According to optB88-vdW//rev-vdW-DF2, SiI2 adsorbed on Si-terminated Mo3Si(110) precovered with 14.8 N per nm² (1.35 nm² cell) (remark: the same calculation in rev-vdW-DF2 missed its lab check on clean surfaces; the surface itself rearranges; the layer rearranges into a lower form than its reference; the layer has a lower arrangement that the search missed; may include a further rebuilding of the surface) has an adsorption energy E_ads (negative = bound) of -0.55 eV.
According to r²SCAN+rVV10//rev-vdW-DF2, Co(CO)3(NO) adsorbed on Si-terminated CoSi2(111) precovered with 5.4 Co per nm² (1.12 nm² cell) (remark: the same calculation in rev-vdW-DF2 missed its lab check on clean surfaces; may include the slab's own magnetism; an adsorbed state may be short-lived; it may split as it lands) has an adsorption energy E_ads (negative = bound) of -2.95 eV.
At the r²SCAN+rVV10 level, PH3 adsorbed on GaN(0001), Cl-terminated at θ = 3/4 with respect to top Ga (coverage 0.95 per nm², intact) (remark: not checked against measurements; the slab has an unscreened polarization field; at best metastable, as a reacted form is lower in r2SCAN+rVV10; a bond of the surface opens) shows an adsorption energy (negative if bound) of -0.51 eV.
According to rev-vdW-DF2, N2 adsorbed on Al/Cu-terminated θ-CuAl2(101) (remark: this method missed its lab check) has an adsorption energy E_ads (negative = bound) of -0.08 eV and a formation energy with NH3(g) and H2(g) as reference states of 1.60 eV.